Computed values

Ba3Fe2InO9 (P-3m1), neutral iron monovacancy (V(Fe)), 30-atom host supercell; DFT-PBEsol; DOS near EF (about ±0.4 eV): 0.503 states/eV per atom; largest local magnetic moment (spin contribution): 2.212 Bohr magnetons
L12 Pt3Sn (Pm-3m), Al substituting for Pt, 1 in 24; N12; DOS near EF (about ±0.4 eV): 0.366 states/eV per atom